Calculated properties

Q: What does PET-OMat-S (machine-learned potential) give for Ag2ZnGeTe4 [I-42m, No. 121]?
A: The K_0 is 39 GPa.

Task: estimate the MACE-MPA-0 (machine-learned potential) result for RbLi2ScSb2 [P-3m1].
Answer: C44 15.10 GPa, ν_H 0.193, v_L (polycrystal) 3.589 km/s, transverse wave speed c_T in a polycrystalline solid 2.213 km/s and Debye temperature from elastic constants 241.0 K

Q: What does r2SCAN give for CsCo2P2 [I4/mmm] (+1.6% uniaxial strain along [001])?
A: The atomic volume is 19.9 Å³/atom.

Task: estimate the DD-RSH-CAM result for Al2SiTe [I-42d, No. 122].
Answer: theoretical minimum direct band gap 1.551 eV

Q: What does PBEsol give for RbVOBr3Cl [P1]?
A: The calculated density is 3.687 g/cm³, the mean nearest-neighbour (NN) spacing is 2.284 Å, the cell length a is 4.626 Å, the unit cell dimension b is 6.503 Å, the lattice parameter c is 7.246 Å and the mean Br NN distance is 2.429 Å.

Q: What does LDA give for MgCdZnTe3 [P63mc, No. 186]?
A: The atomic volume is 30.9 Å³/atom.

Task: estimate the PBEsol result for Sr2Ca2Bi2S [I4/mmm, No. 139] (-4.5% uniaxial strain along [001]).
Answer: frequency of the lowest Γ-point optical mode (negative values denote imaginary frequencies) 35.19 1/cm

Q: What does r2SCAN give for Sc4SnN2Se [P-6m2, No. 187]?
A: The atomic volume is 16.2 Å³/atom.

Q: What does HSE06 give for ZrAuAl2 [P4/mmm, No. 123]?
A: The Debye temperature from elastic constants is 370.4 K.

Q: What does r2SCAN+D3(BJ) give for LiRuF6 [P312, No. 149]?
A: The maximum local spin moment is 1.830 μ_B.

Task: estimate the PBEsol result for BeCd2Zn2Se5 [Imm2, No. 44].
Answer: ΔE_f -0.62 eV atom⁻¹

Task: estimate the rVV10 result for WSCl4 [P-1, No. 2] (at 1 GPa).
Answer: frequency of the lowest Γ-point optical mode (negative values denote imaginary frequencies) 51.19 1/cm

Q: What does PET-OMAD-S (machine-learned potential) give for Ta2Rh2In [I4/mmm, No. 139]?
A: The atomic volume is 16.6 Å³/atom.

Q: What does PBEsol give for CdCN2 [I-42d, No. 122] (-1.5% biaxial strain in the (100) plane) (remark: without LO-TO splitting)?
A: The highest-frequency Γ mode without LO–TO splitting is 2067 1/cm.

Task: estimate the PET-OMAD-S (machine-learned potential) result for MgZnSe2 [P-4m2, No. 115].
Answer: atomic volume 24.2 Å³/atom

Task: estimate the r2SCAN result for SiGeSe4O12 [P-1].
Answer: maximum zone-centre vibrational frequency of the computational cell 876.9 1/cm and energy of mixing ΔE_mix (reference states: GeSe2O6 and SiSe2O6, both in space group P21/c) 1.381 meV/atom